Crystal & Symmetry & System & Theory & Result \\
\hline
Ba₂IrO₄ & I4/mmm, #139 & -1% biaxial strain in the (001) plane & r2SCAN & out-of-plane strain normal to (001) 0.629 % \\
CrSiO₃ & Pmma, #51 & spins up-up-down & optB86b-vdW+U & total magnetic moment per atom 0.27 μB per atom \\
MgMnCoPt & F-43m & - & BEEF-vdW & total magnetic moment per atom 1.06 μB per atom \\
La₃NbO₇ & Pnma, #62 & -1.2% biaxial strain in the (100) plane & HSE06 & calculated minimum direct band gap 4.437 eV; harmonic mean of the directional hole effective masses 2.115 m0 \\
Ti3VRu4 & P4/mmm & on the lattice of Ti3VFe4 & EV93 & density of states within about 0.2 eV of the Fermi energy 0.468 states/eV per atom \\
Ga₃Al₄As₆Sb & Imm2, #44 & - & HSEsol & calculated band gap 1.46 eV \\
Y₂ScIrIn₃Sn₂ & Amm2, #38 & - & HSE06 & calculated band gap 0.00 eV \\
Si₃NbHf₂N₆ & P3m1, #156 & - & PBEsol & mean atomic volume 9.5 Å³/atom \\
CdHgSSe & R3m, #160 & - & PET-OMat-S (machine-learned potential) & C44 13.67 GPa; Poisson's ratio (Voigt–Reuss–Hill average) 0.348; v_L (polycrystal) 3.296 km s⁻¹; aggregate shear-wave velocity V_S 1.591 km s⁻¹; Debye temperature derived from elastic moduli 174.5 K \\
Ce2HfO6 & P-3m1 & -3% uniaxial strain along [0001], other dimensions held & r2SCAN & harmonic mean of the directional hole effective masses 1.728 m0; E_strained − E_unstrained 12.07 meV/atom; tension-positive uniaxial stress -9.915 GPa \\
FePd₅ & P4/mmm, #123 & - & WC & calculated band gap 0.00 eV \\
PtRh4 & I4/m & - & r2SCAN & density ρ 14.37 g cm⁻³; mean NN distance 2.685 angstrom; length of lattice vector a 6.053 angstrom; c lattice constant 3.828 angstrom; average distance from the Pt site to its 12 nearest neighbors 2.712 angstrom \\
B2 NiMn & Pm-3m, #221 & +1% biaxial strain in the (001) plane, other dimensions held & MACE-MPA-0 (machine-learned potential) & E_strained − E_unstrained 2.599 meV/atom; direction-averaged in-plane stress σ_ip (positive for tension) 3.234 GPa \\
Zr3TiC2Sn2 & P3m1 & - & PBEsol & mean atomic volume 16.8 Å³/atom \\
HfNb2Si2C5 & R3m & - & r2SCAN & length of lattice vector a 3.289 angstrom; c lattice constant 41.67 angstrom; density ρ 6.134 g cm⁻³; mean NN distance 1.975 angstrom \\
BaSrRh₂O₆ & P3m1, #156 & - & PBEsol+DMFT & max. long-lived d moment (PM state) 0.298 μB; maximum instantaneous local moment of a d shell 1.381 μB; quasiparticle mass enhancement 1.218 \\